Computed values

With DFT-PBEsol, we obtain for InGa2B2Sb5 in Cm, monoclinic an a-axis lattice constant of 7.096 Å, a lattice constant b of 4.097 Å and a lattice constant c of 17.44 Å.